Simulation summary

| Formula | Space group | Functional | Volume [Å³ per atom] |
|---|---|---|---|
| tetragonal SrLa2ZnO5 | #140 | DFT (r2SCAN) | 14.8 |